When SrVF6 (R-3m) (-1% biaxial strain in the (11-20) plane) is calculated with DFT-PBEsol, the highest spin moment of any atom is 0.812 μ_B, the strain energy is 0.655 meV/atom and the average in-plane normal stress (+ tensile, − compressive) is -0.924 GPa.
We ran DFT (LDA) on KCoO2 (P4/nmm) (-1% biaxial strain in the (001) plane) (remark: not the ground state) and found that its highest spin moment of any atom is 2.834 μ_B.
We ran DFT (LDA) on rhombohedral BiFeO3 (R3c) (-1% biaxial strain in the (10-10) plane) and found that its highest spin moment of any atom is 3.829 μ_B. In the lab, unstrained BiFeO3 (perovskite, R3c) shows an ordered moment of 3.7 μB (for Fe, neutron diffraction).
We ran sX-LDA on double perovskite Ba2ErBiO6 (remark: doubtful: the run may have ended in a false, metastable or unconverged electronic or spin state) and found that its highest spin moment of any atom is 3.651 μ_B.
We ran DFT-r2SCAN on Mn2CoAl (F-43m, no. 216) (remark: doubtful: the run may have ended in a false, metastable or unconverged electronic or spin state) and found that its highest spin moment of any atom is 3.664 μ_B.
We ran DFT-HSE06 on Co3NiF4Br4 (Cm) and found that its highest spin moment of any atom is 2.671 μ_B.
When NiZrF6 (R-3, no. 148) is calculated with DFT-r2SCAN, the highest spin moment of any atom is 1.784 μ_B.
When Li2MoOF5 (Cm) is calculated with revPBE0, the highest spin moment of any atom is 0.939 μ_B.